Simulation summary

Nb in Im-3m, interstitial Cl, most stable site, Cl next to 6 Nb, Cl taken from Cl2 gas | r2SCAN+rVV10 on rescaled r2SCAN geometries (remark: not checked against measurements) | solution energy without ZPE correction 0.52 eV | energy of solution corrected for zero-point vibrations using r2SCAN frequencies 0.57 eV
vacancy on the Si site near the Al2O3-on-4H-SiC(0001) interface, 4.0 Å into the 4H-SiC from interface 2, the C face, (000-1), of 4H-SiC against Al2O3, at a site bonded to 4 C, Fermi level at the VBM of 4H-SiC, against Si | HISS (remark: one site in one model; involves a charge that breaks a bond of the interface's own; a broken-symmetry spin state; not checked against measurements) | formation energy (q = -1) 9.23 eV
amorphous SiO2 with 4.1 OH per nm², Zr atom (in C5H5Zr; bonded to 5 C, and to 3 O of the surface) of the adsorbed product of the step O-H* + (O)2Zr(C5H5)(NMe2)* → (O)3Zr(C5H5)* + HNMe2 (earlier: ZrCp(NMe2)3 binds at O-H and loses NMe2 as HNMe2, then the grafted group loses NMe2 as HNMe2 to another O-H), coverage 0.69 per nm² | r2SCAN+rVV10 (remark: one small patch, and a learned potential made the glass; the surface is metastable, as it has a lower form; the product may have lower forms) | Zr-C bond length (min) 2.51 Å | longest Zr–C bond 2.53 Å | minimum Zr–O bond distance to the substrate 2.00 Å | longest Zr–O bond length to the surface 2.03 Å | vertical distance above the highest heavy atom of the adsorbate-free surface 0.0 Å
Si2H6 adsorbed on Mo(110) already carrying 3.6 Br adatoms per square nanometre, 1.12 nm² cell | optB88-vdW//rev-vdW-DF2 (remark: the same calculation in rev-vdW-DF2 missed its lab check on clean surfaces; an adsorbate has partly split; it may split as it lands) | adsorbate binding energy (negative = attractive) -3.48 eV
h-BN in P63/mmc, O on N's site next to interstitial H, at the measured lattice, charge 0, Cs symmetry | r2SCAN | d(H–B) at the defect 1.190 Å | mean O–B distance (defect O to 2 B neighbours) 1.437 Å | net spin magnetic moment 0 μB
*Al(CH3)3 decomposition to *Al(CH3)2 + *CH3 over the Al-terminated (100) facet of RuAl already covered by 14.9 F adatoms per nm², 1.07 nm² cell | rev-vdW-DF2 (remark: this method missed its lab check on clean surfaces' barriers; the surface itself rearranges; any barrier to entering the layer is left out) | transition-state energy relative to the gas-phase reactant -0.26 eV
pristine Rh(111), band of the symmetric Rh-N stretch of NH bonded to N and two Rh (mixed with the skeletal bend at NH bonded to N and two Rh; skeletal bend at Rh bonded to N and 9 Rh; one mode per cell) at the reacting site after the step N2H4 → NHNH2* + H* (N2H4 dissociates at a bond to H), 1.0 nm² cell | PBEsol (remark: not checked against measurements; the product may have lower forms) | per-cell infrared absorption intensity for light polarized normal to the surface 0.2 km/mol
HCl-modified H-Si(110) (originally one H on each top Si, 4.8 HCl/nm² added), recoil ejection of SiHCl2 from the surface, kick along the outward normal to the group SiHCl2 as a whole, which has 1 Si-Si bond to the surface and whose Si lies 1.91 Å below the highest atom, 1.25 nm² cell at 0 K | HSE06 on r2SCAN geometries (remark: the same calculation in r2SCAN missed its lab check on differences between elements' cohesive energies) | frozen-fragment dissociation energy for loss of neutral SiHCl2 2.74 eV
hydroxylated m-HfO2(-111) with 2.3 terminal and 2.3 bridging OH groups per nm², band of the symmetric Hf-O stretch of OH bonded to two Hf (mixed with the antisymmetric Hf-O stretch of O bonded to four Hf; one mode per cell) at the reacting site after the step O-HfCl3* + H2O → O-HfCl2(OH)* + HCl (earlier: HfCl4 binds at O-H and loses Cl as HCl), 1.3 nm² cell | r2SCAN+rVV10 (remark: not checked against measurements; the product may have lower forms; less sure, as it couples to atoms that were held) | per-cell infrared absorption intensity for light polarized normal to the surface 15 km/mol
IrO(acac)* on Ir(100), acac: acetylacetonate | rev-vdW-DF2 (remark: this method missed its lab check) | formation energy taking Ir(s), CH4(g), H2O(g) and H2(g) as the reference states 4.87 eV
indium gallium oxide (amorphous, 2 In per 1 Ga), In atom (bonded to 5 O at 2.09 to 2.21 Å), defect-free, quenched sample 7 | HSE06 on r2SCAN geometries (remark: such values missed their lab check, which had only other elements; a learned potential made the glass; the sign means little, as η is near 1) | quadrupole coupling constant C_Q of ¹¹⁵In -218 MHz
the reaction Cu(Me-amd)* → Cu* + Me-amd* on Al-terminated θ-CuAl2(001) precovered with 2.2 Me-amd per nm², 1.83 nm² cell, Me-amd: N,N'-dimethylacetamidinate | harmonic transition-state theory on RPBE//rev-vdW-DF2 (remark: the layer has a lower arrangement that the search missed; the saddle has no imaginary mode on a rigid slab; the surface itself rearranges; any barrier to entering the layer is left out; may be too fast, as any rise to the separated fragments isn't counted) | log10(reaction probability per collision from the gas) at 300 °C, site blocking by the layer ignored 0.0